DFT results

compound; space group; case; theory; remark; result
hafnium vanadium boride (HfVB₂); Pmn2₁; [001], [010] shear strain component = +1.5%; PET-OMAD-S (machine-learned potential); -; "energy relative to the unstrained cell 1.289 meV/atom; shear stress 2.575 GPa"
W₃GeSi₅; Cm; -3% biaxial strain parallel to (010); GGA-PBEsol; -; "energy relative to the unstrained cell 49.15 meV/atom; mean in-plane stress, positive in tension -20.59 GPa"
rocksalt LiF; -; +0.5% biaxial strain parallel to (001); GGA-PBE; -; "energy relative to the unstrained cell 0.122 meV/atom; mean in-plane stress, positive in tension 0.618 GPa"
yttrium vanadium oxide (YVO₃); Imma; +2% [010] uniaxial strain, lateral dimensions fixed; CHGNet 0.3.0 (machine-learned potential); -; "energy relative to the unstrained cell 2.166 meV/atom; uniaxial stress, positive in tension 2.906 GPa"
calcium gold arsenide (Ca₂AuAs); Fm-3m; +3% biaxial strain parallel to (110); CHGNet 0.3.0 (machine-learned potential); -; "energy relative to the unstrained cell 5.454 meV/atom; mean in-plane stress, positive in tension 1.131 GPa"
Bi₂Sb₂Se₃Te₃; Pm; [100], [010] shear strain component = +4.5%; PET-OMAD-S+D3(BJ) (machine-learned potential); -; "energy relative to the unstrained cell 4.643 meV/atom; shear stress 1.159 GPa"
rock-salt SnSe; Fm-3m; +1.2% biaxial strain in the (110) plane; PET-OMat-S (machine-learned potential); -; "energy relative to the unstrained cell 2.069 meV/atom; mean in-plane stress, positive in tension 0.955 GPa"
cesium cobalt selenide (Cs₂CoSe₂); Ibam; -0.8% biaxial strain parallel to (100); GGA-PBEsol; "not the ground state; doubtful"; energy relative to the unstrained cell 1.289 meV/atom
BaSrZrTiO6; Pmm2; -0.75% uniaxial strain along [001]; vdW-DF-C09; -; "energy relative to the unstrained cell 0.554 meV/atom; uniaxial stress, positive in tension -1.731 GPa"
TiO₂-II; -; uniaxially strained by -0.5% along [001]; MACE-MPA-0 (machine-learned potential); -; "energy relative to the unstrained cell 0.194 meV/atom; uniaxial stress, positive in tension -1.189 GPa"
PtNi7Ge2Si6; Pm; -1.2% biaxial strain in the (010) plane; MACE-MPA-0 (machine-learned potential); -; "energy relative to the unstrained cell 1.586 meV/atom; mean in-plane stress, positive in tension -1.652 GPa"
chalcopyrite CuInSe2; I-42d; +2.25% uniaxial strain along [110], other dimensions held; PBEsol+D3(BJ); -; "energy relative to the unstrained cell 3.413 meV/atom; uniaxial stress, positive in tension 2.296 GPa"
GaAlInSc₂N₅; Cm; +3% biaxial strain parallel to (001); SevenNet-0 (machine-learned potential); -; "energy relative to the unstrained cell 19.32 meV/atom; mean in-plane stress, positive in tension 8.818 GPa"
cesium gold selenide (CsAu₃Se₂); P-3m1; -2.25% biaxial strain parallel to (10-10); MACE-MPA-0+D3(BJ) (machine-learned potential); -; "energy relative to the unstrained cell 2.249 meV/atom; mean in-plane stress, positive in tension -0.508 GPa"
baddeleyite (ZrO₂); -; +1.5% biaxial strain parallel to (001); SevenNet-l3i5 (machine-learned potential); -; "energy relative to the unstrained cell 5.971 meV/atom; mean in-plane stress, positive in tension 5.148 GPa"
intermetallic Co₂Ir₂NiCu₃; P1; +1.6% biaxial strain parallel to (001); MACE-MPA-0 (machine-learned potential); -; "energy relative to the unstrained cell 7.165 meV/atom; mean in-plane stress, positive in tension 5.555 GPa"